At the SevenNet-0 (machine-learned potential) level, Ag₁₀SbPS₈ (space group Cm) shows a volume of 22.6 Å³/atom.
At the MACE-MPA-0 (machine-learned potential) level, Sc₃TiN₄ (space group Pm-3m) shows a volume of 10.9 Å³/atom.
At the GFN1-xTB (tight binding) level, Al₅GaAs₆ (space group P31m) shows a volume of 22.0 Å³/atom.
At the DFT-PBEsol level, Rb₂KAsClF₅ (space group I4mm) shows a volume of 24.0 Å³/atom.